DFT results

Crystal & Symmetry & System & Method & Result \\
\hline
SnSi6C7 & R3m & +2.4% axial strain in the [0001] direction & PET-MAD-S 1.6+D3(BJ) (machine-learned potential) & strain energy 9.083 meV atom⁻¹; uniaxial stress (tension positive) 10.88 GPa \\
lithium zinc antimonide & P4/nmm & (100) biaxial strain, ε∥ = +1.5%, ε⊥ = 0 & MACE-MPA-0 (machine-learned potential) & strain energy 1.689 meV atom⁻¹; average in-plane stress (σxx + σyy)/2 (tensile > 0) 0.839 GPa \\
boron nitride & - & isolated sheet, under an in-plane biaxial strain of +1% & GFN1-xTB (tight binding) & strain energy 6.041 meV atom⁻¹; mean in-plane 2D stress (positive = tensile) 3.479 N/m \\
Pb3SSe2 & Immm & +2.4% biaxial strain in the (001) plane & PBE & strain energy 9.113 meV atom⁻¹; average in-plane stress (σxx + σyy)/2 (tensile > 0) 2.020 GPa \\
cobalt aluminide & P213 & +0.5% axial strain in the [001] direction & EAM (force field) & strain energy -0.001 meV atom⁻¹; uniaxial stress (tension positive) 0.211 GPa \\
Mg7Ti & P-6m2 & ε_biax = +0.75% in the (0001) plane & SevenNet-l3i5 (machine-learned potential) & strain energy 0.616 meV atom⁻¹; average in-plane stress (σxx + σyy)/2 (tensile > 0) 0.591 GPa \\
beta-NaS & P63/mmc & +3% biaxial strain in the (0001) plane, other dimensions held & PBE+D3(BJ) & strain energy 8.517 meV atom⁻¹; average in-plane stress (σxx + σyy)/2 (tensile > 0) 2.254 GPa \\
Cu2PbO2 & C2/c & ε_biax = -2.25% in the (010) plane & r2SCAN & strain energy 4.643 meV atom⁻¹; average in-plane stress (σxx + σyy)/2 (tensile > 0) -2.130 GPa \\
BaAl4 & I4/mmm & (001) biaxial strain, ε∥ = +4.5%, ε⊥ = 0 & SevenNet-l3i5 (machine-learned potential) & strain energy 26.65 meV atom⁻¹; average in-plane stress (σxx + σyy)/2 (tensile > 0) 3.571 GPa \\
KAg3Se2 & C2/m & ε_biax = -1.5% in the (010) plane & PET-OMAD-S (machine-learned potential) & strain energy 2.033 meV atom⁻¹; average in-plane stress (σxx + σyy)/2 (tensile > 0) -0.953 GPa \\
InAlO3 & R3m & -2% biaxial strain in the (11-20) plane & MACE-MPA-0 (machine-learned potential) & strain energy 7.935 meV atom⁻¹; average in-plane stress (σxx + σyy)/2 (tensile > 0) -5.643 GPa \\
Mo3WS5Se3 & P3m1 & -1.6% biaxial strain in the (0001) plane & MACE-MPA-0+D3(BJ) (machine-learned potential) & strain energy 9.032 meV atom⁻¹; average in-plane stress (σxx + σyy)/2 (tensile > 0) -5.010 GPa \\
BaPbZr2O6 & Pmm2 & +1% axial strain in the [010] direction & SevenNet-0 (machine-learned potential) & strain energy 0.938 meV atom⁻¹; uniaxial stress (tension positive) 1.904 GPa \\
K3TaNb2O9 & P4/mmm & [001]–[110] shear strain: +2.25% & PBEsol & strain energy 1.924 meV atom⁻¹; shear stress 2.170 GPa \\
barium indium niobate & P4/mmm & (001) biaxial strain, ε∥ = +1%, ε⊥ = 0 & PBE & strain energy 2.660 meV atom⁻¹; average in-plane stress (σxx + σyy)/2 (tensile > 0) 3.257 GPa \\
GaAl2As2P & Cm & +3.6% uniaxial deformation along [100], cell otherwise fixed & PET-OMAD-S (machine-learned potential) & strain energy 11.64 meV atom⁻¹; uniaxial stress (tension positive) 4.614 GPa \\
cubic BaTiO3 & Pm-3m & +1.5% uniaxial strain along [110], other dimensions held & rigid-ion Morse (force field) & strain energy 2.688 meV atom⁻¹; uniaxial stress (tension positive) 4.403 GPa \\
IrCo3 & P-6m2 & ε_biax = +1% in the (0001) plane & PET-OMat-S (machine-learned potential) & strain energy 3.336 meV atom⁻¹; average in-plane stress (σxx + σyy)/2 (tensile > 0) 4.313 GPa \\
CsCu3S2 & P-3m1 & -4.5% uniaxial deformation along [1-100], cell otherwise fixed & PET-MAD-S 1.6 (machine-learned potential) & strain energy 6.473 meV atom⁻¹; uniaxial stress (tension positive) -1.891 GPa \\
cubic Sr2ZnMoO6 & - & -2% axial strain in the [001] direction & LDA & strain energy 2.866 meV atom⁻¹; uniaxial stress (tension positive) -3.856 GPa \\
ScZnInO4 & R3m & ε_biax = +1% in the (0001) plane & PET-OMat-S (machine-learned potential) & strain energy 2.441 meV atom⁻¹; average in-plane stress (σxx + σyy)/2 (tensile > 0) 2.883 GPa \\
W4Se5Te3 & Cm & -0.75% axial strain in the [001] direction & MACE-MPA-0+D3(BJ) (machine-learned potential) & strain energy 0.554 meV atom⁻¹; uniaxial stress (tension positive) -1.064 GPa \\
half-Heusler titanium cobalt antimonide & F-43m & +2.4% uniaxial deformation along [110], cell otherwise fixed & PET-MAD-S 1.6+D3(BJ) (machine-learned potential) & strain energy 7.150 meV atom⁻¹; uniaxial stress (tension positive) 5.700 GPa \\
LaRu4P12 & Im-3 & -0.5% biaxial strain in the (001) plane & PET-MAD-S 1.6 (machine-learned potential) & strain energy 0.711 meV atom⁻¹; average in-plane stress (σxx + σyy)/2 (tensile > 0) -1.518 GPa \\